Calculations on a Se dopant on a N site (Se_{N}) in beta-silicon nitride (N position 2c on the triad axis, defect charge +1, n_defect = 1 × 10²⁰ cm⁻³, carrier–phonon scattering omitted) with PBEsol (partly with r2SCAN force constants) + T-matrix and Boltzmann transport (remark: the same calculation in r2SCAN missed its lab check on dopants that give free carriers; this method makes the pure crystal's conductivity far too high) yield a mode-averaged phonon scattering rate at 2 THz due solely to defect-induced mass disorder of 1.1 ns⁻¹, a mode-averaged phonon scattering rate at 3 THz due solely to defect-induced mass disorder of 8.6 ns⁻¹, a mode-averaged phonon scattering rate at 4 THz due solely to defect-induced mass disorder of 52 ns⁻¹, a mode-averaged phonon scattering rate at 6 THz due solely to defect-induced mass disorder of 110 ns⁻¹, a mode-averaged phonon scattering rate at 8 THz due solely to defect-induced mass disorder of 60 ns⁻¹ and a mode-averaged phonon scattering rate at 12 THz due solely to defect-induced mass disorder of 54 ns⁻¹. Calculations on rutile TiO2 with 2 In for Ti and 1 W for Ti in 8 formula units (lowest arrangement found, stress-free, space group Imm2, the ideal rutile cell's axes a ≤ b) with DFT (LDA) (remark: not checked against measurements; undoped rutile TiO2 comes out much too soft; includes local shifts around the defects) yield a mean Ti polar displacement along the a axis of 0.038 angstrom, a mean Ti polar displacement along the b axis of 0.038 angstrom and an average polar displacement of Ti along c of 0.000 angstrom. Calculations on 1-hexene adsorbed on bare Mo(110) (1.12 nm² cell, gas at 10 Pa) with transition-state theory on optB88-vdW//r2SCAN+rVV10 (remark: not checked against measurements) yield a log10(equilibrium coverage) of the molecularly adsorbed species at 250 °C, as a fraction of sites and with reactions neglected of 0.0. Calculations on a shorted capacitor of tetragonal (P4mm) KNbO3 (001) between Pd(001) electrodes (17 cation planes thick, ending in NbO2, fcc Pd strained to fit the film, abrupt single-domain model, planes counted from the interface that the polarization points away from) with r2SCAN+rVV10 (remark: not checked against measurements) yield a local density of states at the Fermi energy in cation plane 13 of 0.26 per eV per cation, a local density of states at the Fermi energy in cation plane 14 of 0.0045 per eV per cation, a local density of states at the Fermi energy in cation plane 15 of 0.34 per eV per cation, a local density of states at the Fermi energy in cation plane 16 of 0.0099 per eV per cation and a local density of states at the Fermi energy in cation plane 17 of 0.21 per eV per cation. With scalar-relativistic r2SCAN, we obtain for an isolated pair of neutral Be and Kr atoms (lowest electronic state found, relative to the separate atoms) (remark: not checked against measurements) an interatomic potential at 1.4 Å of 9.109 eV, an interatomic potential at 1.5 Å of 6.439 eV, an interatomic potential at 1.6 Å of 4.663 eV, an interatomic potential at 1.8 Å of 2.645 eV, an interatomic potential at 2 Å of 1.631 eV and an interatomic potential at 2.2 Å of 1.047 eV. With DFT (r2SCAN), we obtain for a Ga atom (neighbours O at 1.87, 1.90, 1.90, 1.94 and 1.98 Å; nearest metal Ga at 2.69 Å; 4.98 Å from the defect) at an O vacancy holding one H (charge 0; as H on metal; the missing O was bonded to 1 In, 1 Ga and 1 Zn; nearest metals Ga at 1.9 Å, Zn at 2.3 Å, In at 2.3 Å, Zn at 2.7 Å and In at 3.2 Å) in amorphous InGaZnO4 of low density (5.24 g/cm³) (remark: a learned potential made the glass; it may ionize in a larger cell; this form is never the stable one in HSE06) an atomic s spin population ρs in the PAW sphere of 0.004 electrons, an atomic p spin population (PAW sphere) of 0.004 electrons and an atomic d spin population ρd within the PAW radius of 0.001 electrons. With ωB97X-D3(BJ), we obtain for gaseous InI2⁻ (singlet, anion of: indium diiodide) a center-to-ligand In-I separation of 2.857 angstrom and an angle subtended at In by two I atoms of 98 deg. With rev-vdW-DF2 with spin-orbit coupling, we obtain for a stack of α-In2Se3-type Ga2Se3 (fourfold side down), α-In2Se3-type Ga2Se3 (fourfold side up) and α-In2Se3-type Ga2Se3 (fourfold side down) (bottom to top) in AbBcA BaCcB CaAbC stacking (stacking order: bottom → top, anions: uppercase) (remark: not checked against measurements) a valence band edge position EV relative to E_vac above the slab (at 0.33 of the path from Γ to M) of -6.117 eV, a layer 1 character of the valence-band maximum (bottom layer = 1) of 74 %, a layer 2 character of the valence-band maximum (bottom layer = 1) of 26 %, a layer 3 character of the valence-band maximum (bottom layer = 1) of 0.00 %, a CBM energy at the Γ point referenced to the top-surface vacuum level of -5.531 eV and a layer 1 character of the conduction-band minimum (bottom layer = 1) of 21 %. Calculations on the gas-phase dissociative electron attachment e⁻ + iPr → CH3CH⁻ + CH3 (parent molecule: isopropyl radical) with ωB97M-V//ωB97X-D3(BJ) (remark: not checked against measurements) yield a minimum energy thermochemically required for the reaction at 0 K of 3.86 eV. Calculations on an ordered monolayer of the phosphonic acid C8H19O3P (R-PO(OH)2 → RPO3H* + ½ H2, R = octyl) on clean Ta(110) single-crystal surface with BEEF-vdW on rev-vdW-DF2 geometries (remark: not checked against measurements; a small difference, which magnifies errors) yield an incremental reaction energy per added molecule (3.72 → 4.35 nm⁻², negative if exothermic) of -4.3 eV and an incremental reaction energy per added molecule (4.35 → 5.21 nm⁻², negative if exothermic) of -0.7 eV. With HSE06 ΔSCF, we obtain for a Si atom (bonded to 2 O at 1.65 to 1.66 Å and 1 C at 1.89 Å; 1.5 Å from the defect's centre; 1.1 Å into the amorphous SiO2 from the interface at the C face (000-1) of 4H-SiC) at an O vacancy (charge 0; 1.7 Å into the amorphous SiO2 from the interface at the C face (000-1) of 4H-SiC) in a stack of SiO2 on the polar faces of 4H-SiC (remark: atoms' shifts narrowly missed their lab check; one small model of the interface; the frozen core made Si's shifts 12% too large in test molecules; includes this model's interface dipole) a Si 2p core-level shift (CLS) referenced to the average binding energy inside the 4H-SiC with the defect absent of 0.93 eV. With DFT (r2SCAN), we obtain for an In atom (with a share of the trapped electrons; neighbours O at 2.10, 2.12, 2.13, 2.28 and 2.44 Å; nearest metal In at 3.20 Å; 2.17 Å from the defect) at an O vacancy (charge 0; the missing O was bonded to 2 In and 2 Zn; nearest metals In at 1.8 Å, In at 2.2 Å, Zn at 2.4 Å, Zn at 3.0 Å and Zn at 3.4 Å) in amorphous In-Ga-Zn oxide (In:Ga:Zn = 1:1:4) (remark: such values missed their lab check, which had only other elements; a learned potential made the glass; it may ionize in a larger cell) a C_Q(¹¹⁵In) of 221 MHz and an electric field gradient asymmetry parameter of 0.67. Calculations on gaseous TaF2Cl3 (name: trichlorodifluorotantalum) with ωB97M-V//ωB97X-D3(BJ) yield a Cl(3p) character of the hole left by vertical ionisation of 85 %, a F(2p) character of the hole left by vertical ionisation of 13 % and a r_rms of the orbital vacated on vertical ionisation of 1.5 angstrom. Calculations on the vapor-phase oxidative addition (OA) step MoCl4 + CH3OH → MoH(CH3O)Cl4 with PW6B95-D3(BJ)//ωB97X-D3(BJ) (remark: the same calculation in ωB97M-V missed its lab check on activation energies) yield a Δ‡H at 298 K (singlet PES, referenced to separated reactants) of 192.5 kJ mol⁻¹. With transition-state theory on rev-vdW-DF2//r2SCAN+rVV10, we obtain for the reaction RuCpEt(CO)2 → C9H9O2Ru* + H* (by C-H scission; RuCpEt(CO)2 = dicarbonyl(cyclopentadienyl)(ethyl)ruthenium) at a full inhibitor layer of acetic acid (bound by AcOH → C2H3O2* + ½ H2; 7.6 per nm²), less one molecule per cell, on bare Ru(0001) (1.57 nm² cell, gas at 10 Pa) (remark: not checked against measurements; with estimated vibrations) an Arrhenius parameter Ea for the rate constant from the adsorbed state at 250 °C of 1.14 eV, a log10 of the first-order rate constant for reaction of the adsorbed species, in s⁻¹, at 250 °C of 0.0 and a log10 of the reaction probability at 250 °C of -14.9. Calculations on surface decomposition of CCCC(CF2)O* to CCCC(CF)O* + F* on the Al termination of θ-CuAl2(001) with rev-vdW-DF2 yield a length of the breaking C-F bond in the transition state of 1.85 angstrom, a ν_imag of the transition state (magnitude, slab frozen) of 212 cm^-1, a net Bader charge of the adsorbate at the transition state of -3.76 e and a zero-point vibrational energy correction to the forward reaction barrier of -0.05 eV. With RPBE//rev-vdW-DF2, we obtain for MoO2Br2 (molybdenum dibromide dioxide) (space group #9) (remark: not checked against measurements; has imaginary modes) a harmonic ΔGf(200 °C) with respect to Mo(s), O2(g, 1 bar) and Br2(g, 1 bar) of -0.899 eV/atom, a harmonic ΔGf(300 °C) with respect to Mo(s), O2(g, 1 bar) and Br2(g, 1 bar) of -0.834 eV/atom and a harmonic ΔGf(400 °C) with respect to Mo(s), O2(g, 1 bar) and Br2(g, 1 bar) of -0.770 eV/atom. Calculations on an In atom (bonded to 6 O at 2.02 to 2.28 Å) in a-InGaZnO (In:Ga:Zn = 5:1:3) (quenched sample no. 1, free of defects) with LAK on r2SCAN geometries (remark: such values missed their lab check, which had only other elements; a learned potential made the glass; the sign means little, as η is near 1) yield a C_Q(¹¹⁵In) of -160 MHz. With DFT-PBEsol, we obtain for the band of the Si-B stretch of BH2 bonded to Si (mixed with the motion of the slab's own bonds; one mode per cell) at the reacting site after the step BH3(g) → BH2* + H* (at an adatom and the nearest rest atom (bare Si and bare Si)) on clean Si(111)-2×2 with adatoms (1.5 nm² cell) (remark: the product may have lower forms) an average length of the stretching bonds of 1.932 angstrom. Calculations on the reaction H* + H* → H2(g) (recombinative desorption) at two neighbouring top atoms (Ge-H and Ge-H) on hydrogen-covered silicon (111) surface (cell cross-section 1.15 nm² parallel to the surface) with r2SCAN+rVV10 (remark: not checked against measurements) yield a ΔE_rxn (separated products) of 1.77 eV, a ΔE(ads. products), pre-desorption reaction energy of 1.73 eV and a ΔE_des of the gaseous product of 0.04 eV. Calculations on Al/Rh-terminated RhAl(110) with adsorbed Rh(C2H5)(CO)2 with rev-vdW-DF2 yield a Bader charge on the adsorbate (net) of -1.03 e, an adsorption-induced work function shift Δφ for a surface area of 1.01 nm² per adsorbate of 0.08 eV and a highest-frequency harmonic mode of the adsorbate of 3068 cm^-1. Calculations on an O-site vacancy (V_{O}) in bixbyite indium(III) oxide (space group #206) (ground-state structure at each charge state q) with DFT (r2SCAN) (remark: not checked against measurements) yield a charge-state +2 relaxation volume, Fermi level pinned to the valence band edge of 4.2 Å^3, a relaxation volume ΔV_rel of the +2 charge state, Fermi energy at the conduction band edge of 15.0 Å^3, a min. slope of formation energy vs. (001) biaxial tensile strain across orientational variants of the defect, q = +2, EF = VBM of -46 meV/%, a max. slope of formation energy vs. (001) biaxial tensile strain across orientational variants of the defect, q = +2, EF = VBM of -41 meV/%, a dE_f/dε for uniaxial stress ∥ [110] (ε > 0 in tension, q = +2, EF = E_VBM, min. over orientations) of -38 meV/% and a strain coefficient of the formation energy (tension positive) for uniaxial loading along [110] with free lateral relaxation, most positive over orientations, charge +2, Fermi level at EV of 8 meV/%. With RPBE//rev-vdW-DF2, we obtain for the reaction AlH2Br* → AlH2* + Br* on Al-terminated Al3Ti(110) an activation barrier relative to the adsorbed reactant of 0.27 eV and a transition-state energy referenced to the vapor-phase reactant of -1.18 eV. Calculations on a Ga atom (bonded to 4 O; to 5 O without the defect; 2.16 Å from the defect) at an O vacancy holding two H (charge +2; as one H on metal and a hydroxyl; the missing O was bonded to 1 In and 2 Ga; nearest metals Ga at 1.8 Å, In at 2.1 Å, Ga at 2.2 Å, In at 3.3 Å and Ga at 3.6 Å) in amorphous oxide of In and Ga in the atomic ratio 1:2 with DFT (r2SCAN) (remark: not checked against measurements; a learned potential made the glass; the structure isn't a minimum in HSE06; without the cell's charged background, about 0.2 eV higher per unit of positive charge; with the core hole its sign may differ) yield an initial-state Ga 1s binding energy relative to the average for gallium in the defect-free film of 0.33 eV and a defect-induced initial-state shift in the Ga 1s binding energy of the same atom of 0.22 eV.